First-principles data

Within GGA-PBEsol, MnCuIn2S4 (Fmm2) is found to have a density of states within about 0.4 eV of the Fermi level of 0.341 states/eV per atom, a spin polarisation near the Fermi level of -64.23 % and a largest spin moment on one atom of 3.771 μB.

Within BEEF-vdW, Sc3Hf3MnTeSe (P-6) (spins ferromagnetic) is found to have a density of states within about 0.4 eV of the Fermi level of 0.950 states/eV per atom, a spin polarisation near the Fermi level of -0.14 % and a largest spin moment on one atom of 0.888 μB.

WVNbTaTe8 (Cm) was studied in r2SCAN+rVV10, where its density of states within about 0.4 eV of the Fermi level equals 0.395 states/eV per atom, its spin polarisation near the Fermi level equals -5.33 % and its largest spin moment on one atom equals 1.605 μB.

Within r²SCAN, Pb3Sn3C4Ge2 (Pmm2) (-3% strain along the [100] axis, no transverse cell relaxation) is found to have a density of states within about 0.4 eV of the Fermi level of 0.141 states/eV per atom and a uniaxial stress, positive in tension of -4.857 GPa.

Within r²SCAN, In4Hf2WO12 (P1) is found to have a density of states within about 0.4 eV of the Fermi level of 0.254 states/eV per atom.

Ni3MgLi2H9 (P-3m1) ((0001) plane strained biaxially by -1.5%) was studied in TM, where its density of states within about 0.4 eV of the Fermi level equals 0.138 states/eV per atom.

W4Ge3Si5 (Cm) (+3.6% biaxial strain in the (010) plane, other dimensions held) was studied in GGA-PBEsol, where its density of states within about 0.4 eV of the Fermi level equals 0.229 states/eV per atom, its energy relative to the unstrained cell equals 57.25 meV/atom and its mean in-plane stress, positive in tension equals 16.47 GPa.

Pd5Mn (Amm2) (ε_[100] = -0.75%, uniaxial) was studied in HSE, where its density of states within about 0.4 eV of the Fermi level equals 0.719 states/eV per atom and its spin polarisation near the Fermi level equals -22.87 %.